Relaxed structures from a DFT study of interstitial O near the interface of amorphous HfO2 on amorphous In2O3

They can include metastable forms and reference structures, such as a clean host or a free molecule. Learned potentials proposed many of the starting structures, and made any amorphous part.

A periodic cell (Hf40In52O159, charge -2), relaxed in r2SCAN:
251
Lattice="11 0 0 0 11 0 0 0 26.2338" pbc="T T T"
O 10.931 9.534 0.042
Hf 5.434 5.603 0.226
Hf 7.746 8.236 0.214
O 5.891 9.556 0.204
O 9.537 7.207 0.262
O 10.987 4.634 0.419
In 9.854 0.275 0.593
O 1.113 0.884 0.557
O 3.821 6.633 0.613
O 7.756 0.919 0.718
In 1.751 5.81 0.757
O 2.729 3.77 0.982
O 2.857 9.734 1.126
In 5.754 0.437 1.347
In 0.788 2.958 1.396
O 3.802 1.358 1.568
In 4.436 8.434 1.564
O 8.717 9.43 1.663
O 9.937 2.025 1.835
O 6.53 7.444 1.76
In 7.972 2.935 2
O 5.557 4.767 2.024
In 10.712 8.455 1.988
O 1.482 7.392 2.214
In 2.166 0.209 2.451
O 6.116 2.137 2.575
In 4.198 3.196 2.644
O 1.043 4.862 2.864
O 8.256 4.795 2.993
O 5.643 10.18 3.094
O 0.242 10.273 3.157
O 1.404 2.022 3.274
In 7.479 9.135 3.301
In 6.508 6.005 3.435
O 4.293 7.572 3.508
In 10.16 5.381 3.608
O 9.871 7.471 3.692
In 10.308 1.417 3.85
In 2.392 6.55 3.881
O 8.276 2.026 4.016
O 3.499 4.622 4.158
O 2.769 10.584 4.434
In 6.372 1.001 4.47
O 4.338 2.129 4.539
O 10.43 3.449 4.632
O 7.112 7.617 4.6
In 1.57 3.689 4.654
O 7.951 10.459 4.83
In 4.336 9.102 4.99
In 0.939 9.738 5.2
O 6.47 5.039 5.37
O 2.327 8.115 5.408
In 8.356 3.585 5.488
O 1.257 5.642 5.594
O 10.692 0.527 5.672
O 9.294 5.494 5.741
In 8.956 7.52 5.665
In 4.84 3.771 5.768
In 3.242 0.979 6.003
O 5.171 10.879 5.97
O 6.711 2.427 6.137
O 1.816 2.621 6.426
O 10.395 8.886 6.423
In 9.005 10.547 6.589
O 4.762 8.039 6.78
In 2.686 6.715 7.042
In 6.079 6.344 7.112
In 10.775 4.957 7.164
O 4.235 5.241 7.172
O 9.654 3.05 7.341
O 7.67 7.845 7.303
O 1.918 10.901 7.325
O 4.245 2.371 7.378
In 0.333 1.532 7.503
In 5.982 1.252 7.686
O 7.461 10.757 7.982
O 1.631 5.017 8.172
In 5.937 9.193 8.228
O 10.24 6.636 8.349
O 10.165 10.97 8.355
In 2.926 3.492 8.5
O 7.362 5.022 8.52
O 1.81 7.662 8.62
In 0.213 8.982 8.568
O 4.683 10.842 8.794
In 8.323 6.981 9.17
O 5.974 7.291 9.172
O 1.475 2.07 9.309
In 8.649 3.335 9.252
In 2.625 0.165 9.396
O 6.614 2.265 9.452
O 10.421 4.358 9.727
In 0.842 6.076 9.816
O 9.489 8.759 9.793
In 8.689 10.72 9.974
O 4.021 4.162 10.094
In 6.019 4.417 10.082
O 1.327 9.818 10.214
O 6.661 9.782 10.383
O 9.363 1.728 10.561
In 5.667 0.643 10.665
O 3.707 1.094 10.966
In 0.296 2.992 11.014
O 7.786 4.086 11.195
O 7.904 7.103 11.245
In 5.722 7.772 11.206
O 3.592 7.314 11.291
O 1.573 4.771 11.47
O 0.485 7.216 11.536
O 5.701 5.661 11.803
In 3.603 5.205 11.944
In 9.611 8.181 11.934
In 2.103 8.665 11.892
O 9.059 10.272 12.099
O 6.766 0.984 12.356
In 8.287 2.449 12.369
O 0.928 1.939 12.711
O 1.919 10.633 12.725
In 3.061 1.655 12.826
O 10.082 3.751 12.787
In 7.681 5.576 12.811
In 0.19 5.538 13.049
In 10.819 0.016 13.13
O 4.236 3.393 13.109
O 5.891 8.71 13.095
In 7.301 10.22 13.395
O 9.406 6.643 13.455
O 10.909 8.947 13.495
O 3.171 8.537 13.768
O 9.29 1.514 13.975
O 7.15 3.543 14.075
O 3.898 5.774 14.128
O 1.368 4.152 14.313
O 6.49 6.195 14.477
Hf 4.749 7.659 14.535
O 3.854 0.817 14.551
Hf 0.095 2.677 14.584
Hf 5.201 4.157 14.734
In 2.363 10.232 14.74
O 0.724 6.536 14.863
O 8.502 9.08 14.891
O 0.595 0.603 15.119
O 6.914 0.383 15.182
Hf 10.424 8.076 15.242
Hf 7.933 2.245 15.57
O 9.599 3.665 15.604
Hf 2.343 5.542 15.572
O 1.183 8.902 15.832
O 3.494 3.802 15.934
O 5.952 8.377 15.95
O 5.874 2.616 16.221
Hf 4.883 0.593 16.266
O 9.193 6.512 16.299
O 3.375 7.176 16.274
Hf 7.136 6.891 16.421
O 3.691 9.919 16.454
O 9.143 0.901 16.583
O 0.823 2.521 16.624
O 5.722 5.335 16.605
Hf 8.087 10.143 16.575
O 10.052 9.477 16.975
Hf 0.106 0.744 17.332
Hf 9.37 4.736 17.282
O 1.736 5.097 17.435
Hf 2.397 8.578 17.372
O 8.006 3.239 17.46
O 6.269 10.751 17.522
O 3.642 1.276 17.683
Hf 2.527 3.127 17.666
O 7.79 8.393 17.771
Hf 6.212 4.025 17.954
O 1.426 10.377 18.065
O 7.606 5.644 18.235
O 0.668 7.507 18.163
O 4.365 3.564 18.543
O 10.583 4.48 18.807
Hf 10.017 8.646 18.864
O 8.472 10.39 18.853
O 10.091 1.548 19.025
O 1.487 1.695 18.958
Hf 6.567 9.671 19.15
O 3.17 9.018 19.301
Hf 2.897 0.16 19.373
Hf 1.201 5.861 19.374
O 5.822 7.841 19.447
O 3.162 6.24 19.642
O 2.103 3.906 19.669
O 9.086 7.198 19.89
O 4.959 10.761 19.888
Hf 0.229 2.946 20.11
O 6.144 4.489 20.08
Hf 7.155 6.412 20.205
O 10.488 9.919 20.331
Hf 8.952 0.618 20.418
Hf 4.076 3.718 20.509
O 7.208 1.812 20.588
Hf 4.027 7.648 20.582
O 0.52 7.469 20.69
O 3.665 1.742 20.786
O 7.164 10.257 21.076
O 0.283 4.962 21.204
O 1.945 10.768 21.237
O 9.582 2.521 21.321
O 8.424 5.169 21.319
Hf 5.61 0.806 21.502
O 5.515 6.634 21.599
Hf 7.451 3.503 21.813
Hf 9.898 6.574 21.849
Hf 0.871 9.126 21.782
O 1.084 2.499 22
O 3.206 4.759 21.991
O 7.832 7.64 21.973
O 5.378 2.888 22.14
O 2.799 8.03 22.132
O 9.324 0.162 22.377
O 10.034 8.56 22.681
O 4.28 10.944 22.721
Hf 2.49 1.092 22.817
Hf 8.059 9.591 22.884
Hf 1.316 4.487 23.024
Hf 10.253 1.816 23.259
O 6.506 4.766 23.256
O 0.574 6.464 23.293
Hf 6.621 6.781 23.418
O 6.81 0.318 23.527
O 8.23 2.765 23.474
Hf 4.463 4.423 23.598
O 6.209 8.815 23.666
O 0.831 0.606 23.8
O 3.009 2.849 23.815
O 9.089 6.335 23.893
O 1.187 9.038 23.873
O 10.753 3.687 24.012
Hf 2.675 7.322 24.099
O 4.676 6.418 24.152
O 2.538 5.26 24.471
Hf 5.078 10.325 24.529
Hf 10.495 7.905 24.718
O 8.63 9.092 24.817
O 3.167 0.456 24.854
O 3.57 8.948 24.921
O 9.397 1.145 24.997
Hf 7.466 1.794 25.078
In 9.414 4.805 25.323
O 5.503 1.192 25.545
O 4.96 3.921 25.515
O 6.919 6.607 25.518
Hf 1.841 10.114 25.585
O 1.301 7.382 25.659
In 3.541 2.281 25.864
O 7.899 3.597 26.144

A periodic cell (Hf40In52O159, charge -1, net moment 1 μB), relaxed in r2SCAN:
251
Lattice="11 0 0 0 11 0 0 0 26.2338" pbc="T T T"
O 10.885 9.489 0.011
Hf 7.713 8.143 0.206
O 5.85 9.48 0.229
Hf 5.53 5.514 0.313
O 9.521 7.146 0.257
O 10.988 4.578 0.401
O 3.857 6.495 0.537
In 9.842 0.235 0.629
O 1.069 0.837 0.562
In 1.787 5.716 0.622
O 7.736 0.86 0.737
O 2.716 3.693 0.987
O 2.803 9.687 1.116
In 5.729 0.358 1.376
In 0.761 2.917 1.412
In 4.344 8.322 1.458
O 3.778 1.287 1.587
O 6.462 7.222 1.638
O 8.663 9.332 1.66
O 9.898 1.992 1.877
In 10.709 8.341 1.913
In 7.926 2.888 2.038
O 5.565 4.628 2.087
O 1.496 7.276 2.101
In 2.123 0.161 2.455
O 6.099 2.029 2.625
In 4.183 3.083 2.696
O 1.015 4.774 2.886
O 8.261 4.777 2.944
O 0.19 10.203 3.063
O 5.594 10.142 3.161
O 1.365 1.969 3.277
In 7.464 9.187 3.32
In 6.501 5.941 3.443
O 4.238 7.503 3.418
In 10.145 5.339 3.61
O 10.018 7.458 3.741
In 2.343 6.456 3.811
In 10.271 1.438 3.905
O 8.237 2.043 4.083
O 3.488 4.526 4.165
O 7.156 7.583 4.49
O 2.664 10.585 4.501
In 6.324 0.97 4.573
O 4.346 2.022 4.64
O 10.424 3.429 4.732
In 1.568 3.611 4.667
In 4.212 9.059 4.858
O 7.899 10.47 4.883
In 0.79 9.623 5.051
O 2.218 8.062 5.293
O 6.428 5.018 5.403
In 8.31 3.581 5.556
O 1.27 5.591 5.575
In 8.948 7.522 5.647
O 10.695 0.483 5.681
O 9.239 5.494 5.67
In 4.792 3.749 5.807
O 5.094 10.677 6.083
In 3.231 0.875 6.166
O 6.696 2.389 6.22
O 1.829 2.542 6.432
O 10.345 8.91 6.453
In 8.96 10.566 6.641
O 4.604 7.951 6.652
In 10.765 4.969 7.042
In 2.633 6.754 7.014
O 4.179 5.238 7.21
In 6.006 6.372 7.156
O 7.58 7.916 7.174
O 4.229 2.401 7.437
O 9.647 3.127 7.417
In 0.333 1.571 7.536
O 1.884 10.875 7.603
In 6.036 1.468 7.947
In 5.718 9.384 7.88
O 7.389 10.802 8.039
O 1.589 5.031 8.15
O 10.101 6.504 8.31
O 10.082 0.119 8.368
In 2.947 3.571 8.572
O 7.293 5.194 8.586
O 1.702 7.735 8.586
In 0.306 9.258 8.559
O 4.718 0.067 8.895
In 8.248 7.183 9.086
O 5.92 7.664 9.091
O 1.485 2.127 9.349
In 8.705 3.493 9.344
O 6.746 2.472 9.598
In 2.615 0.227 9.657
In 0.728 6.086 9.723
O 9.509 8.866 9.66
O 10.459 4.371 9.969
In 8.601 10.812 9.988
O 4.061 4.24 10.145
In 6.06 4.493 10.178
O 1.074 10.021 10.45
O 9.349 1.79 10.659
O 6.722 9.93 10.746
In 5.407 0.541 10.943
In 0.347 2.867 11.076
In 5.591 8.035 11.143
O 3.547 1.47 11.223
O 3.529 7.343 11.202
O 7.945 7.308 11.184
O 3.758 10.074 11.199
O 7.85 4.273 11.332
O 1.673 4.696 11.539
O 0.51 7.176 11.456
O 5.736 5.919 11.727
In 9.731 8.276 11.773
In 2.09 8.704 11.771
In 3.664 5.384 11.952
O 9.018 10.265 12.066
In 8.215 2.542 12.404
O 6.684 1.099 12.451
O 0.954 1.58 12.725
In 7.673 5.894 12.725
O 10.24 3.674 12.879
In 0.226 5.513 12.919
In 2.999 2.294 13.108
O 4.475 3.701 13.12
In 10.525 0.02 13.236
O 5.811 8.654 13.195
In 7.213 10.203 13.246
O 0.191 9.063 13.324
O 9.523 6.802 13.397
O 3.033 8.877 13.652
O 9.25 1.549 13.991
O 7.183 3.445 14.157
O 1.633 3.87 14.224
O 4.002 6.043 14.189
O 3.643 0.952 14.561
Hf 0.099 2.644 14.593
O 6.746 6.002 14.584
O 0.776 6.392 14.747
Hf 4.521 8.041 14.724
O 8.688 9.225 14.712
Hf 5.407 4.314 14.805
In 2.221 10.371 14.804
O 6.886 0.342 15.146
O 0.5 0.536 15.116
Hf 10.44 8.02 15.095
Hf 2.431 5.492 15.527
Hf 7.927 2.196 15.606
O 9.673 3.633 15.645
O 1.178 8.8 15.759
O 3.594 3.835 15.936
O 6.159 8.409 15.881
O 3.84 9.742 16.102
Hf 4.909 0.594 16.18
O 5.896 2.592 16.262
O 9.247 6.529 16.278
Hf 7.163 6.831 16.443
O 3.337 7.155 16.356
Hf 8.075 10.065 16.486
O 9.131 0.83 16.58
O 0.879 2.436 16.607
O 5.705 5.357 16.71
O 10.054 9.413 16.91
Hf 9.401 4.733 17.286
Hf 0.081 0.735 17.377
O 1.735 5.046 17.374
Hf 2.281 8.514 17.394
O 8.037 3.228 17.469
O 6.236 10.706 17.475
O 3.657 1.163 17.616
Hf 2.565 3.109 17.643
O 7.854 8.362 17.774
O 1.526 10.406 17.886
Hf 6.238 3.978 17.996
O 7.655 5.609 18.247
O 0.662 7.484 18.16
O 4.397 3.433 18.557
O 10.608 4.441 18.796
Hf 9.913 8.612 18.793
O 8.467 10.383 18.82
O 10.089 1.535 19.032
O 1.503 1.662 18.956
Hf 6.566 9.667 19.12
O 3.175 9.028 19.223
Hf 2.922 0.144 19.369
Hf 1.208 5.817 19.377
O 5.841 7.827 19.384
O 2.129 3.882 19.64
O 3.154 6.251 19.584
O 9.085 7.161 19.898
O 4.966 10.723 19.902
Hf 0.244 2.911 20.125
O 6.141 4.454 20.081
Hf 7.159 6.387 20.205
O 10.499 9.869 20.245
Hf 8.946 0.583 20.421
Hf 4.091 3.658 20.523
Hf 4.034 7.649 20.526
O 7.209 1.78 20.588
O 0.539 7.39 20.685
O 3.666 1.693 20.789
O 7.181 10.223 21.058
O 0.29 4.894 21.193
O 1.932 10.735 21.212
O 9.588 2.47 21.332
O 8.431 5.119 21.298
Hf 5.626 0.761 21.532
O 5.496 6.626 21.522
Hf 0.857 9.08 21.733
Hf 7.452 3.469 21.825
Hf 9.91 6.514 21.839
O 1.092 2.451 21.995
O 3.201 4.71 21.984
O 7.813 7.586 21.978
O 5.378 2.836 22.146
O 2.803 8.037 22.068
O 9.335 0.102 22.367
O 10.023 8.508 22.642
O 4.264 10.906 22.724
Hf 2.48 1.047 22.819
Hf 8.052 9.541 22.876
Hf 1.322 4.43 23.027
O 6.475 4.754 23.21
O 0.631 6.43 23.241
Hf 10.24 1.767 23.277
Hf 6.53 6.773 23.381
O 6.792 0.294 23.512
O 8.217 2.738 23.496
Hf 4.449 4.387 23.616
O 6.172 8.804 23.636
O 0.823 0.576 23.819
O 2.999 2.808 23.814
O 1.167 9.015 23.825
O 9.177 6.272 23.887
O 10.752 3.638 24.005
O 4.598 6.415 24.005
Hf 2.644 7.292 24.03
O 2.515 5.216 24.5
Hf 5.046 10.287 24.534
Hf 10.48 7.857 24.687
O 8.589 9.004 24.794
O 3.151 0.419 24.864
O 3.537 8.905 24.913
O 9.375 1.095 25.011
Hf 7.45 1.751 25.1
In 9.4 4.747 25.326
O 6.905 6.538 25.433
O 4.975 3.885 25.516
O 5.493 1.13 25.569
O 1.286 7.361 25.617
Hf 1.796 10.079 25.561
In 3.542 2.24 25.875
O 7.861 3.564 26.165

A periodic cell (Hf40In52O159, charge -1, net moment 1 μB), relaxed in r2SCAN:
251
Lattice="11 0 0 0 11 0 0 0 26.2338" pbc="T T T"
O 10.923 9.527 0.048
Hf 5.448 5.604 0.24
Hf 7.73 8.23 0.213
O 5.886 9.549 0.214
O 9.526 7.196 0.263
O 10.971 4.621 0.436
In 9.841 0.265 0.596
O 1.105 0.871 0.561
O 3.815 6.617 0.596
O 7.75 0.912 0.719
In 1.746 5.788 0.755
O 2.719 3.756 0.984
O 2.85 9.724 1.142
In 5.749 0.425 1.354
In 0.78 2.94 1.391
O 3.796 1.346 1.572
In 4.423 8.413 1.554
O 6.507 7.399 1.735
O 8.706 9.412 1.664
O 9.932 2.011 1.843
In 7.966 2.917 2.003
O 5.545 4.746 2.031
In 10.707 8.432 1.977
O 1.48 7.374 2.208
In 2.165 0.2 2.462
O 6.113 2.118 2.588
In 4.194 3.175 2.65
O 1.041 4.846 2.872
O 8.236 4.76 3.035
O 5.636 10.162 3.105
O 0.236 10.254 3.148
O 1.396 2.006 3.275
In 7.478 9.129 3.302
In 6.48 5.993 3.439
O 4.29 7.542 3.496
In 10.153 5.364 3.598
O 9.877 7.456 3.692
In 10.306 1.403 3.857
In 2.386 6.524 3.872
O 8.275 1.997 4.02
O 3.497 4.597 4.163
O 2.76 10.561 4.444
In 6.367 0.977 4.476
O 4.329 2.096 4.547
O 7.103 7.605 4.586
O 10.431 3.435 4.652
In 1.572 3.663 4.653
O 7.952 10.438 4.837
In 4.33 9.079 4.969
In 0.919 9.694 5.165
O 6.443 5.033 5.378
O 2.314 8.088 5.398
In 8.337 3.581 5.458
O 1.258 5.619 5.594
O 10.709 0.5 5.672
O 9.273 5.481 5.724
In 8.946 7.508 5.653
In 4.828 3.745 5.767
In 3.243 0.943 6.017
O 5.176 10.841 5.987
O 6.705 2.421 6.13
O 1.823 2.6 6.434
O 10.395 8.861 6.426
In 9.019 10.533 6.586
O 4.741 8.009 6.754
In 2.667 6.699 7.04
In 10.77 4.925 7.11
In 6.056 6.319 7.11
O 4.206 5.205 7.191
O 7.658 7.832 7.288
O 4.25 2.343 7.382
O 9.662 3.027 7.353
O 1.922 10.879 7.362
In 0.339 1.511 7.502
In 5.996 1.246 7.685
O 7.473 10.752 7.969
O 1.598 4.986 8.169
In 5.936 9.193 8.16
O 10.216 6.568 8.333
O 10.179 10.947 8.362
In 2.929 3.492 8.469
O 7.349 4.995 8.531
O 1.792 7.628 8.639
In 0.235 8.982 8.561
O 4.693 10.836 8.798
In 8.316 6.961 9.141
O 5.942 7.294 9.123
O 1.495 2.043 9.319
In 8.658 3.311 9.258
In 2.645 0.153 9.403
O 6.625 2.238 9.463
O 10.405 4.314 9.797
In 0.787 6.022 9.803
O 9.518 8.724 9.789
In 8.696 10.68 9.969
O 4.013 4.073 10.109
In 6.013 4.356 10.072
O 1.342 9.81 10.243
O 6.681 9.756 10.346
O 9.36 1.682 10.577
In 5.683 0.598 10.657
O 3.715 0.966 11.047
In 0.325 2.906 10.994
In 5.715 7.768 11.135
O 7.784 4.049 11.222
O 7.881 7.09 11.209
O 3.587 7.313 11.364
O 1.573 4.714 11.472
O 0.47 7.158 11.531
O 5.685 5.657 11.732
In 3.596 5.191 11.915
In 9.591 8.126 11.922
In 2.038 8.634 11.861
O 9.004 10.208 12.115
O 6.74 0.962 12.374
In 8.279 2.408 12.378
O 0.989 1.808 12.71
O 10.179 3.607 12.794
In 7.621 5.569 12.771
O 1.797 10.72 12.783
In 3.169 1.727 12.854
In 0.186 5.475 13.037
O 5.853 8.696 13.015
O 4.318 3.422 13.097
In 10.651 10.928 13.275
O 9.382 6.55 13.408
In 7.244 10.19 13.411
O 10.916 8.875 13.483
O 3.096 8.703 13.705
O 9.277 1.476 14
O 7.176 3.521 14.105
O 3.832 5.771 14.08
O 1.388 4.09 14.3
O 6.397 6.14 14.428
Hf 4.666 7.669 14.401
O 3.839 0.828 14.581
Hf 0.097 2.642 14.619
Hf 5.23 4.189 14.757
In 2.321 10.312 14.821
O 0.678 6.471 14.881
O 8.515 9.094 14.871
O 6.915 0.369 15.198
O 0.548 0.58 15.168
Hf 10.404 8.027 15.273
Hf 7.926 2.226 15.601
O 9.619 3.638 15.623
Hf 2.334 5.512 15.563
O 5.868 8.381 15.766
O 1.158 8.901 15.832
O 3.508 3.8 15.929
O 5.876 2.617 16.234
O 9.104 6.503 16.245
O 3.34 7.194 16.191
Hf 4.9 0.605 16.3
Hf 7.055 6.915 16.381
O 3.662 9.953 16.498
O 9.16 0.871 16.616
O 0.855 2.513 16.633
O 5.701 5.342 16.622
Hf 8.096 10.113 16.598
O 9.98 9.284 17.014
Hf 9.344 4.761 17.278
Hf 0.104 0.79 17.405
O 1.775 5.087 17.443
Hf 2.401 8.56 17.36
O 8.007 3.245 17.468
O 6.302 10.823 17.556
O 3.636 1.274 17.704
Hf 2.551 3.124 17.683
O 7.523 8.414 17.685
Hf 6.222 4.039 17.981
O 0.731 7.462 18.138
O 1.324 10.323 18.13
O 7.599 5.663 18.236
O 4.379 3.564 18.552
O 10.585 4.499 18.78
O 8.53 10.3 18.881
O 10.058 1.582 19.037
O 1.469 1.684 18.966
Hf 10.207 8.683 18.978
Hf 6.571 9.674 19.157
O 3.164 9.005 19.287
Hf 2.892 0.142 19.392
Hf 1.228 5.851 19.366
O 5.802 7.867 19.499
O 2.106 3.895 19.67
O 3.183 6.226 19.658
O 9.076 7.293 19.857
O 4.946 10.751 19.9
Hf 0.215 2.967 20.118
O 6.15 4.508 20.085
Hf 7.159 6.443 20.204
Hf 8.941 0.613 20.437
O 10.536 10.018 20.428
Hf 4.084 3.729 20.521
O 7.206 1.829 20.587
O 0.496 7.558 20.636
Hf 4.023 7.652 20.603
O 3.667 1.747 20.781
O 7.168 10.28 21.078
O 0.287 5.001 21.179
O 9.578 2.54 21.33
O 8.438 5.197 21.298
O 1.991 10.765 21.254
Hf 5.606 0.819 21.5
O 5.511 6.628 21.605
Hf 7.46 3.524 21.812
Hf 9.894 6.613 21.846
Hf 0.896 9.158 21.843
O 1.084 2.524 21.996
O 3.203 4.764 21.994
O 7.834 7.652 21.973
O 5.379 2.904 22.134
O 2.791 8.04 22.15
O 9.282 0.199 22.403
O 10.032 8.585 22.696
O 4.285 10.969 22.734
Hf 2.495 1.116 22.823
Hf 8.05 9.61 22.901
Hf 1.312 4.512 23.016
Hf 10.248 1.837 23.266
O 6.512 4.777 23.251
O 0.586 6.498 23.253
Hf 6.612 6.791 23.414
O 6.807 0.325 23.546
O 8.221 2.78 23.479
Hf 4.465 4.433 23.603
O 6.199 8.825 23.664
O 0.82 0.603 23.764
O 3.019 2.857 23.82
O 9.107 6.345 23.886
O 1.19 9.043 23.91
O 10.751 3.714 24.006
O 4.67 6.427 24.148
Hf 2.675 7.326 24.122
O 2.528 5.263 24.471
Hf 5.072 10.335 24.536
Hf 10.486 7.91 24.729
O 8.62 9.098 24.829
O 3.153 0.465 24.86
O 3.569 8.954 24.943
O 9.403 1.173 25.012
Hf 7.463 1.803 25.083
In 9.404 4.816 25.333
O 4.964 3.93 25.516
O 6.924 6.601 25.503
O 5.498 1.195 25.557
Hf 1.841 10.125 25.61
O 1.279 7.353 25.662
In 3.551 2.288 25.868
O 7.889 3.606 26.156

A periodic cell (Hf40In52O159), relaxed in r2SCAN:
251
Lattice="11 0 0 0 11 0 0 0 26.2338" pbc="T T T"
O 10.899 9.501 0.02
Hf 7.729 8.168 0.203
O 5.862 9.491 0.236
Hf 5.548 5.511 0.309
O 9.532 7.163 0.26
O 10.997 4.596 0.411
O 3.88 6.502 0.548
In 9.85 0.246 0.617
O 1.082 0.841 0.571
In 1.801 5.732 0.599
O 7.742 0.885 0.739
O 2.725 3.706 0.994
O 2.818 9.675 1.12
In 5.739 0.364 1.374
In 0.773 2.931 1.417
In 4.371 8.327 1.46
O 3.786 1.288 1.582
O 6.51 7.254 1.681
O 8.676 9.357 1.663
O 9.918 2.002 1.865
In 10.704 8.347 1.918
In 7.937 2.865 2.031
O 5.565 4.64 2.088
O 1.48 7.268 2.113
In 2.132 0.156 2.44
O 6.096 2.041 2.627
In 4.179 3.09 2.685
O 1.005 4.771 2.902
O 8.229 4.697 3.091
O 0.198 10.201 3.091
O 5.626 10.134 3.168
O 1.383 1.961 3.29
In 7.478 9.115 3.311
O 4.252 7.481 3.421
In 6.47 5.938 3.461
In 10.141 5.345 3.632
O 9.93 7.453 3.725
In 2.349 6.444 3.807
In 10.297 1.401 3.877
O 8.254 1.936 4.058
O 3.484 4.511 4.179
In 6.341 0.912 4.528
O 2.7 10.533 4.456
O 4.34 1.99 4.611
O 7.1 7.566 4.554
O 10.402 3.407 4.718
In 1.545 3.618 4.671
In 4.244 9.022 4.873
O 7.888 10.374 4.915
In 0.821 9.616 5.074
O 2.237 8.042 5.315
O 6.403 4.979 5.408
In 8.295 3.558 5.454
O 1.23 5.59 5.581
O 10.701 0.471 5.678
O 9.218 5.48 5.715
In 8.914 7.509 5.67
In 4.79 3.681 5.8
In 3.201 0.871 6.062
O 5.118 10.671 6.104
O 6.684 2.358 6.176
O 1.823 2.568 6.442
O 10.343 8.878 6.452
In 8.98 10.565 6.63
O 4.623 7.874 6.657
In 2.609 6.691 7.004
In 10.719 4.942 7.089
In 5.999 6.279 7.128
O 4.156 5.151 7.215
O 7.54 7.834 7.249
O 4.202 2.286 7.447
O 9.604 3.068 7.391
In 0.312 1.552 7.515
O 1.891 10.873 7.454
In 5.986 1.279 7.796
In 5.769 9.244 7.886
O 7.42 10.726 8.058
O 1.544 5.008 8.157
O 10.135 6.6 8.293
O 10.13 0.026 8.372
In 2.918 3.541 8.498
In 0.243 9.085 8.545
O 7.262 5.134 8.588
O 1.769 7.672 8.632
O 4.741 10.817 8.928
In 8.259 7.095 9.127
O 5.852 7.583 9.203
O 1.452 2.126 9.326
In 8.609 3.412 9.285
In 2.653 0.236 9.421
O 6.595 2.356 9.513
O 10.351 4.402 9.844
In 0.714 6.077 9.757
O 9.481 8.803 9.768
In 8.682 10.776 10.001
O 3.97 4.288 10.103
In 5.969 4.493 10.152
O 1.255 9.957 10.25
O 9.316 1.795 10.59
In 5.671 0.739 10.761
O 6.782 9.959 10.821
O 3.695 1.2 10.952
In 0.291 2.997 11.018
O 7.858 7.164 11.236
In 5.819 7.99 11.246
O 7.728 4.182 11.264
O 1.573 4.836 11.478
O 0.377 7.222 11.458
O 5.608 5.85 11.788
O 3.51 7.543 11.866
In 9.534 8.232 11.919
In 1.705 8.809 11.929
In 3.586 5.141 12.042
O 9.099 10.346 12.126
In 8.287 2.538 12.405
O 6.693 1.185 12.486
O 0.898 1.877 12.695
In 3.039 1.643 12.823
O 10.106 3.77 12.823
In 7.645 5.649 12.836
O 2.099 10.61 12.898
O 4.248 3.345 13.03
In 0.183 5.569 13.019
In 10.766 0.067 13.197
O 5.72 8.882 13.188
O 3.139 7.915 13.302
In 7.261 10.323 13.315
O 9.42 6.701 13.444
O 10.979 8.971 13.391
O 9.283 1.572 14.005
O 7.137 3.625 14.147
O 4.067 5.644 14.208
O 1.428 4.14 14.254
O 6.662 6.538 14.45
O 3.864 1.027 14.636
Hf 0.095 2.732 14.594
Hf 4.889 7.599 14.585
Hf 5.114 3.913 14.777
O 0.739 6.512 14.846
O 8.564 9.147 14.829
In 2.317 10.501 14.929
O 0.541 0.655 15.129
O 6.937 0.386 15.189
Hf 10.441 8.074 15.204
Hf 2.373 5.507 15.548
Hf 7.959 2.264 15.596
O 9.62 3.702 15.62
O 1.248 8.894 15.68
O 3.457 3.71 15.942
O 3.368 7.2 16.143
O 5.925 8.341 16.094
Hf 4.95 0.571 16.288
O 5.901 2.556 16.287
O 9.266 6.546 16.311
O 3.767 9.866 16.276
Hf 7.201 6.903 16.448
O 5.82 5.26 16.456
O 9.156 0.924 16.599
O 0.827 2.53 16.64
Hf 8.141 10.155 16.553
O 10.116 9.481 16.932
Hf 9.388 4.758 17.303
Hf 2.385 8.56 17.313
Hf 0.096 0.786 17.4
O 1.794 5.096 17.415
O 8.033 3.249 17.48
O 6.321 10.74 17.535
O 3.688 1.236 17.701
Hf 2.533 3.097 17.707
O 7.887 8.408 17.754
Hf 6.231 4.035 17.937
O 1.531 10.424 17.895
O 0.714 7.519 18.099
O 7.605 5.66 18.215
O 4.376 3.593 18.521
O 10.62 4.492 18.794
Hf 10.013 8.631 18.837
O 8.528 10.391 18.844
O 10.082 1.587 19.047
O 1.486 1.671 18.973
O 3.18 9.021 19.195
Hf 6.619 9.652 19.15
Hf 2.93 0.141 19.372
Hf 1.234 5.861 19.359
O 5.86 7.826 19.378
O 3.184 6.255 19.613
O 2.12 3.9 19.669
O 9.073 7.209 19.887
O 4.977 10.68 19.919
Hf 0.236 2.956 20.143
O 6.163 4.474 20.069
Hf 7.158 6.397 20.218
O 10.545 9.923 20.271
Hf 8.961 0.614 20.437
Hf 4.112 3.708 20.51
Hf 4.051 7.683 20.521
O 7.222 1.798 20.6
O 0.512 7.454 20.625
O 3.716 1.724 20.737
O 7.208 10.244 21.067
O 0.296 4.94 21.194
O 1.967 10.758 21.226
O 8.451 5.141 21.291
O 9.59 2.51 21.353
Hf 5.625 0.788 21.51
O 5.505 6.653 21.529
Hf 0.879 9.109 21.743
Hf 7.466 3.492 21.826
Hf 9.914 6.549 21.833
O 1.103 2.48 21.998
O 3.215 4.728 21.99
O 7.825 7.602 21.988
O 5.387 2.87 22.144
O 2.805 8.06 22.056
O 9.348 0.135 22.381
O 10.036 8.538 22.643
O 4.28 10.953 22.733
Hf 2.484 1.075 22.832
Hf 8.067 9.57 22.885
Hf 1.333 4.464 23.022
O 6.492 4.782 23.212
O 0.656 6.478 23.218
Hf 10.25 1.8 23.289
Hf 6.534 6.799 23.388
O 6.813 0.318 23.527
O 8.226 2.777 23.511
Hf 4.465 4.401 23.609
O 6.188 8.83 23.641
O 0.83 0.606 23.825
O 3.015 2.828 23.821
O 1.181 9.045 23.829
O 9.204 6.296 23.891
O 10.769 3.671 24.009
O 4.605 6.431 24.006
Hf 2.657 7.314 24.022
O 2.516 5.24 24.506
Hf 5.057 10.313 24.531
Hf 10.495 7.88 24.686
O 8.612 9.033 24.804
O 3.155 0.431 24.871
O 3.556 8.921 24.906
O 9.382 1.129 25.019
Hf 7.453 1.774 25.096
In 9.411 4.765 25.328
O 6.908 6.566 25.446
O 4.985 3.897 25.515
O 5.5 1.148 25.574
O 1.304 7.389 25.615
Hf 1.814 10.081 25.57
In 3.55 2.252 25.875
O 7.861 3.601 26.185
